Computed values

formula, theory, remark, valence band lineup (film measured from the substrate) [eV], conduction band lineup (film measured from the substrate) [eV]
"CdSnAs₂(110) [I4̄2d]/InGaSb₂(112) [P4̄m2] [zincblende (110)], coincidence cell 2", r2SCAN+rVV10, not checked against measurements, -0.58, -0.44